r²SCAN gives Zr6HfAl in No. 187 (at the lattice parameters of Ti6HfAl) a density of states within about 0.2 eV of the Fermi level of 0.570 states/eV per atom.
TM predicts that A15 Nb3Rh has a density of states within about 0.2 eV of the Fermi level of 0.747 states/eV per atom.
LDA predicts that Mg2TiCu in No. 139 has a density of states within about 0.2 eV of the Fermi level of 0.617 states/eV per atom.
GGA-PBEsol gives IrAl in Pm a density of states within about 0.2 eV of the Fermi level of 0.395 states/eV per atom.
HSE gives ordered YTe0.5Se1.5 in No. 115 a density of states within about 0.2 eV of the Fermi level of 0.152 states/eV per atom.
r2SCAN+SOC predicts that Ti4AlSn in No. 12 has a density of states within about 0.2 eV of the Fermi level of 0.621 states/eV per atom.
LDA+U gives Gd3As2Bi in No. 164 a density of states within about 0.2 eV of the Fermi level of 0.242 states/eV per atom, a spin polarisation near the Fermi level of 7.96 % and a largest spin moment on one atom of 6.901 μB.
r2SCAN+SOC predicts that HfAuCu4 in F-43m (+2% biaxial strain in the (001) plane, other dimensions held) has a density of states within about 0.2 eV of the Fermi level of 0.500 states/eV per atom, an energy relative to the unstrained cell of 12.65 meV/atom and a mean in-plane stress, positive in tension of 7.058 GPa.
GGA-PBEsol predicts that Sc4PAsBi2 in No. 10 ([010], [001] shear strain component = +1.8%) has a density of states within about 0.2 eV of the Fermi level of 0.386 states/eV per atom, an energy relative to the unstrained cell of 0.952 meV/atom and a shear stress of 0.770 GPa.
rev-vdW-DF2 predicts that Zr2N in No. 58 has a density of states within about 0.2 eV of the Fermi level of 0.520 states/eV per atom.
r2SCAN+SOC gives PtAg2In in No. 119 a density of states within about 0.2 eV of the Fermi level of 0.329 states/eV per atom and a mean Fermi velocity of 10.61 10⁵ m/s.
r²SCAN gives La5Ag in P4/mmm a density of states within about 0.2 eV of the Fermi level of 1.387 states/eV per atom.
GGA-PBEsol predicts that Hf2MoAg in No. 123 has a density of states within about 0.2 eV of the Fermi level of 0.801 states/eV per atom, a mean Fermi velocity of 4.089 10⁵ m/s, a shear modulus (Hill average) of 48.49 GPa, a Young's modulus (Hill average) of 130.6 GPa, an elastic constant C11 of 221.3 GPa and an elastic constant C12 of 127.1 GPa.
PBEsol+SOC predicts that CaRuNiO6 in P312 (on the lattice of BaRuNiO6) has a density of states within about 0.2 eV of the Fermi level of 0.443 states/eV per atom, a largest spin moment on one atom of 1.078 μB and a largest orbital moment on one atom, in size of 0.054 μB.
r²SCAN predicts that Ti2Bi in No. 139 (ε_biax = +2% in the (100) plane) has a density of states within about 0.2 eV of the Fermi level of 1.079 states/eV per atom, an energy relative to the unstrained cell of 6.087 meV/atom and a mean in-plane stress, positive in tension of 2.447 GPa.
HSE06+D3(BJ) gives Hf2SSe2Te in No. 156 a density of states within about 0.2 eV of the Fermi level of 0.140 states/eV per atom.